First-principles data

1. Mg(BF4)2 (C2/m): r2SCAN+rVV10 second-order elastic constant C11 28.5 GPa, second-order elastic constant C12 12.4 GPa, second-order elastic constant C13 11.0 GPa, second-order elastic constant C22 19.1 GPa, second-order elastic constant C23 18.3 GPa, second-order elastic constant C33 96.6 GPa
2. TiV2Fe3 (P4/mmm): r²SCAN mean imaginary part of the interband dielectric function from 800 to 2500 nm 31
3. Y2Pt5Cu5 (Pmmm): r²SCAN CIELAB lightness L* 82, CIELAB a* 0.00, colour coordinate b* 6, C* 6
4. Mg5Ag6 (Immm): r²SCAN Ag 4d orbital occupancy per atom 9.9, centre of gravity of the occupied Ag 4d states with respect to the Fermi energy -5.19 eV
5. Ac3MnGa2O9 (C2/m): HSE calculated band gap 2.11 eV
6. C8H8Br2N4O2Re (C2/c): r2SCAN+rVV10 E above hull 230 meV per atom, E_coh 4.91 eV/atom, density 2.81 g/cm3, spin-orbit-corrected formation energy per atom -0.261 eV/atom
7. C13H20O6S (P-1): r2SCAN+rVV10 calculated minimum direct band gap 5.23 eV
8. Y3Pt2AuIn3 (P-62m): r²SCAN mean atomic volume 22.0 Å3/atom
9. CsNiAsO4 (R-3): r2SCAN+U shifted to the HSE06 gap RI at 589 nm (polarization ⊥ c) 1.78, refractive index nc at 589 nm 1.75
10. Ba2Zn3GaAl4 (P-4m2): r²SCAN average volume of barium atoms by Bader partitioning 26.2 Å³, average volume of zinc atoms by Bader partitioning 24.0 Å³, average volume of gallium atoms by Bader partitioning 26.1 Å³, average volume of aluminum atoms by Bader partitioning 18.5 Å³
11. LiInPaBr6 (P-31c): r2SCAN+rVV10 conduction-band density-of-states effective mass 16 m₀, effective density of states at the conduction band edge at 300 K 1.5e+21 per cm³, ΔE to next CB (same spin) 0.00 eV, energy offset to the CBM of the other spin channel 0.41 eV, density of states effective mass of holes 17 m₀, hole effective density of states (Nv) at 300 K 1.8e+21 per cm³
12. CsCu2BrCl2 (P21/m): r2SCAN + SOC Eg (r2SCAN+SOC) 2.18 eV